Calculated properties

crystal & space group & case & method & surface energy [J/m2] & observed \\
\hline
CaF2-type platinum dialuminide(100) surface & - & outermost layer half a layer of Pt, subsurface 2 Al & r²SCAN & 1.86 & - \\
CrVO4-type iron vanadate(001) surface & - & outermost layer half a layer of Fe, subsurface O & r2SCAN+U & 0.81 & - \\
Ag2Mo2O7 & P-1 & (1-11) surface, ending in O over Ag & r²SCAN & 0.37 & - \\
SrAu$_{4}$Cd$_{2}$(101) surface & I4/mmm, tetragonal & outermost layer 2 Au, subsurface Cd & r²SCAN & 0.82 & - \\
TbAsSe(100) surface & Pnma, orthorhombic & outermost layer Se, subsurface Tb & r²SCAN & 0.40 & - \\
W2CoB2 & Immm & (001) surface, ending in half a plane of CoB2 over W & r²SCAN & 3.79 & - \\
alpha-titanium(0001) surface & P6$_{3}$/mmc, hexagonal & outermost layer Ti, subsurface Ti & r²SCAN & 2.20 & Ti (P63/mmc): mean surface energy = 1.7 J/m² \\
SrAg$_{2}$(001) surface & Imma, orthorhombic & outermost layer Sr, subsurface 2 Ag & r²SCAN & 0.82 & - \\
Rh$_{3}$Si$_{4}$(001) surface & Pnma, orthorhombic & outermost layer Si, subsurface Rh & r²SCAN & 1.83 & - \\
Ba$_{2}$LaAlTe$_{5}$(100) surface & Cmc2$_{1}$, orthorhombic & outermost layer Ba$_{2}$LaAlTe$_{5}$, subsurface Ba$_{2}$LaAlTe$_{5}$ & r2SCAN+rVV10 & 0.73 & - \\
Sr$_{2}$Sn(OH)$_{8}$(100) surface & P2$_{1}$/c, monoclinic & outermost layer H (out of OH), subsurface O, H, O (out of OH) and Sr & r²SCAN & 0.34 & - \\
EuMoO$_{4}$F(001) surface & P2$_{1}$/c, monoclinic & outermost layer O, subsurface F (out of OF), O (out of OF) and Mo & r²SCAN & 0.59 & - \\
LuCuO2 & P63/mmc & (11-20) surface, ending in LuCuO2 over LuCuO2 & r²SCAN & 1.21 & - \\
hexagonal silver nickelate(10-11) surface & P6$_{3}$/mmc, hexagonal & outermost layer half a layer of Ni, subsurface O & r²SCAN & 1.07 & - \\
Cu$_{2}$MgSnTe$_{4}$(001) surface & P-42m, tetragonal & outermost layer half a layer of Cu, subsurface 2 Te & r2SCAN+rVV10 & 0.40 & - \\
Cs2HfI6 & Fm-3m & (331) surface, ending in 2 I (out of CsI3) over CsI (out of CsI3) and Hf & r2SCAN+rVV10 & 0.17 & - \\
Sc$_{5}$Sb$_{4}$Te(010) surface & Immm, orthorhombic & outermost layer Sc$_{5}$Sb$_{4}$Te, subsurface Sc$_{5}$Sb$_{4}$Te & r2SCAN+rVV10 & 0.69 & - \\
ZrMnGe(101) surface & Pnma, orthorhombic & outermost layer ZrGe, subsurface Zr & r²SCAN & 2.01 & - \\
TlCu$_{4}$Se$_{3}$(001) surface & P4/mmm, tetragonal & outermost layer half a layer of Tl, subsurface Se & r²SCAN & 0.20 & - \\
Sr$_{4}$Ca$_{3}$Mg(101) surface & P4/mmm, tetragonal & outermost layer half a layer of Mg, subsurface Sr & r²SCAN & 0.51 & - \\
Ba$_{2}$InAlO$_{5}$(0001) surface & P6$_{3}$/mmc, hexagonal & outermost layer half a layer of BaO, subsurface Al & r²SCAN & 1.17 & - \\
CaAs$_{2}$O$_{6}$(10-11) surface & P-31m, trigonal & outermost layer O, subsurface O and As & r²SCAN & 0.87 & - \\
calcium orthogermanate (Ca$_{2}$GeO$_{4}$) & Pnma, orthorhombic & (100) slab, outermost layer Ca, subsurface 2 O & r²SCAN & 0.98 & - \\
orthorhombic lead chloride(100) surface & - & outermost layer Cl, subsurface Pb and Cl & r2SCAN+rVV10 & 0.41 & - \\
rhombohedral SbI3 & R-3 & (10-11) surface, ending in I over I and Sb & r2SCAN+rVV10 & 0.21 & - \\
CuSnIrS4 & Imma & (101) surface, ending in half a plane of Sn over Cu & r²SCAN & 0.52 & - \\
Mn2TiO6 & P-31m & (0001) surface, ending in half a plane of Ti over 3 O & r2SCAN+U & 1.15 & - \\
MgTaIr$_{2}$(001) surface & I4/mmm, tetragonal & outermost layer half a layer of MgTa, subsurface 2 Ir & r²SCAN & 2.84 & - \\
MgSn$_{3}$Te$_{4}$(110) surface & P4/mmm, tetragonal & outermost layer MgSn$_{3}$Te$_{4}$, subsurface MgSn$_{3}$Te$_{4}$ & r2SCAN+rVV10 & 0.31 & - \\
Yb$_{2}$Sn(11-20) surface & P6$_{3}$/mmc, hexagonal & outermost layer Yb$_{2}$Sn, subsurface Yb$_{2}$Sn & r²SCAN & 0.87 & - \\
Zn2SiO4 & I-42m & (101) surface, ending in O over Zn & r²SCAN & 0.79 & - \\
Cr2P5O16 & P2/c & (010) surface, ending in 2 P over 4 O & r²SCAN & 1.02 & - \\